{"formula": "a free-standing (111) film of 6 cation layers cut from polar orthorhombic (Pca21) ZrO2", "case": "polar axis c, with 1 × (OH⁻ added on the positive face and H⁺ added on the negative face), doped with 1 Al for Zr and 1 interstitial H per 46 Å² cell, dopants in the outermost cation layer at the polarization's negative face", "xc": "r²SCAN+rVV10", "remark": "not checked against measurements; includes a lasting rearrangement of the host; sensitive to the arrangement of H", "change in the vacuum level difference across the slab relative to the undoped slab (positively polarised face minus negatively polarised face) [eV]": -0.72}
{"formula": "wurtzite ZnO (0001) slab model (space group P63mc, 7 cation layers, no substrate)", "case": "2×2 cell, 2 OH⁻ on the positive face and 2 H⁺ on the negative face, 1 Be substituting Zn per 36 Å² cell, dopants in the outermost cation layer of the negative face", "xc": "r²SCAN on r²SCAN+rVV10 geometries", "remark": "not checked against measurements; sensitive to the arrangement of H", "change in the vacuum level difference across the slab relative to the undoped slab (positively polarised face minus negatively polarised face) [eV]": 0.06}
{"formula": "substrate-free ZrO₂ film 6 cation layers thick, cut parallel to the (1̄11) plane of the monoclinic P21/c crystal", "case": "2 H₂O on each face, 2 La_Zr + 1 V_O per 44 Å² cell, dopants in the subsurface cation layer", "xc": "r²SCAN+rVV10", "remark": "not checked against measurements; sensitive to the arrangement of H", "change in the vacuum level difference across the slab relative to the undoped slab (surface closer to the dopants minus surface farther away) [eV]": -0.41}
{"formula": "freestanding Hf₀.₅Zr₀.₅O₂ membrane with (001) faces and 6 cation layers, derived from the polar oIII polymorph (Pca2_1)", "case": "polarization parallel to c, Hf and Zr on alternate planes, 1×2 cell, 2 × (OH⁻ added at the polarization's positive face, H⁺ added at its negative face), 2 In substituting Hf and 1 O vacancy per 53 Å² cell, dopants in the middle layers of the film", "xc": "LDA on r²SCAN+rVV10 geometries", "remark": "not checked against measurements; includes a rearrangement of a face; sensitive to the arrangement of H; its sign can depend on which middle layer the dopants took", "change in the vacuum level difference across the slab relative to the undoped slab (positively polarised face minus negatively polarised face) [eV]": -1.21}
{"formula": "substrate-free HfO₂ film 6 cation layers thick, cut parallel to the (1̄11) plane of the monoclinic P21/c crystal", "case": "2 H₂O on each face, 2 Y_Hf + 1 V_O per 44 Å² cell, dopants in the surface cation layer", "xc": "LDA on r²SCAN+rVV10 geometries", "remark": "not checked against measurements; includes a lasting rearrangement of the host; sensitive to the arrangement of H", "change in the vacuum level difference across the slab relative to the undoped slab (surface closer to the dopants minus surface farther away) [eV]": -0.36}
{"formula": "wurtzite AlN (0001) slab model (space group P63mc, 7 cation layers, no substrate)", "case": "2×2 lateral cell, 3 adsorbed OH⁻ on the positive polar face and 3 H⁺ on the negative one, 1 La on Al sites per 33 Å² in the first cation layer of the positive face", "xc": "PBEsol on r²SCAN+rVV10 geometries", "remark": "not checked against measurements; includes a lasting rearrangement of the host; sensitive to the arrangement of H", "change in the vacuum level difference across the slab relative to the undoped slab (positively polarised face minus negatively polarised face) [eV]": -0.69}
{"formula": "t-Hf₀.₅Zr₀.₅O₂ (101) slab in vacuum (P42/nmc, 6 cation layers)", "case": "indexed on a 3.6 × 3.6 × 5.2 Å cell, Hf and Zr in alternate planes, with 2 H2O taken up on each face, doped with 1 La for Hf and 1 interstitial H per 45 Å² cell, dopants in the middle layers", "xc": "r²SCAN+rVV10", "remark": "not checked against measurements; sensitive to the arrangement of H; its sign can depend on which middle layer the dopants took", "dopant-induced change in the vacuum energy difference across the slab (surface with higher E_vac before doping minus the opposite surface) [eV]": 0.71}
{"formula": "a free-standing (-111) film of 6 cation layers cut from monoclinic (P21/c) HfO2", "case": "with 2 H2O taken up on each face, doped with 1 La for Hf and 1 interstitial H per 44 Å² cell, dopants in the second cation layer", "xc": "r²SCAN+rVV10", "remark": "not checked against measurements; sensitive to the arrangement of H", "change in the vacuum level difference across the slab relative to the undoped slab (surface closer to the dopants minus surface farther away) [eV]": -0.25}